Computed values

formula; symmetry; system; theory; result
Ta2VNi; P4/mmm; -; DFT (r2SCAN); "density of electronic states g(E) within roughly 0.2 eV on either side of the Fermi level 1.007 states/eV per atom; average band velocity magnitude at E_F 3.323 10⁵ m/s"
PtPd2Au; P4/mmm; on the lattice of PtPd2Cu; DFT (r2SCAN); "density of electronic states g(E) within roughly 0.2 eV on either side of the Fermi level 1.046 states/eV per atom; average band velocity magnitude at E_F 3.800 10⁵ m/s; isotropically averaged Drude plasma energy 7.451 eV; in-plane Drude plasma frequency 7.521 eV; c-axis unscreened plasma energy 7.310 eV; ⟨ρλ⟩ (orientational average) 5.722 10⁻¹⁶ Ω m²"
ThCr2Si2-type LaNi2As2; -; ε_biax = -1.5% in the (001) plane; r²SCAN-L; density of electronic states g(E) within roughly 0.2 eV on either side of the Fermi level 0.602 states/eV per atom
D022 VAl3; I4/mmm; +1% biaxial strain in the (110) plane, other dimensions held; DFT-PBEsol; "density of electronic states g(E) within roughly 0.2 eV on either side of the Fermi level 0.257 states/eV per atom; average band velocity magnitude at E_F 1.997 10⁵ m/s; strain energy E_s 3.001 meV per atom; average in-plane stress (tensile positive) 3.244 GPa"